Simulation summary

rev-vdW-DF2 gives the reaction Ru(CH2CHCH2)2(cod)* → Ru(CH2CHCH2)2* + cod* on Ru(0001) precovered with 7.5 NH per nm² (1.59 nm² cell, cod: 1,5-cyclooctadiene) (remark: the layer has a lower arrangement that the search missed) a TS Ru···C distance (bond cleavage) of 3.96 angstrom, an imaginary frequency of the transition state (magnitude, rigid slab) of 106 1/cm, a Bader charge on the adsorbate in the transition state (net) of -0.04 e and an E_ZPE(TS) − E_ZPE(IS) of -0.16 eV.